orthorhombic Lu4CoSn8 (space group Pmm2, No. 25); r2SCAN; lattice constant a 4.340 Å; b-axis lattice constant 4.354 Å; lattice constant c 16.44 Å; volumetric mass density 9.131 g/cc; mean nearest-neighbor separation 2.879 Å; shortest Sn–X distance (X in the first shell) 2.416 Å
tetragonal GeWO5 (space group I4mm, No. 107), at 6 GPa; PET-MAD-S 1.6 (machine-learned potential); volume 15.3 Å^3/atom
trigonal RbNiRe2O8 (space group P-3, No. 147); PBE+U; volume 18.0 Å^3/atom
alpha′-CoFe, at 10 GPa; PBE; density of states N(E) averaged over approximately EF ± 0.2 eV 0.752 states/eV per atom; Fermi velocity averaged over the Fermi surface 3.732 10⁵ m/s; spin polarization around the Fermi energy -58.39 %; highest spin moment of any atom 2.733 μB; isotropically averaged Drude plasma energy 6.408 eV; orientationally averaged ρλ figure of merit 7.149 10⁻¹⁶ Ω m²; vs expt.: CoFe (CuZn type, Pm-3m) at ambient pressure: ordered moment 3 μB (for Fe, ordered state)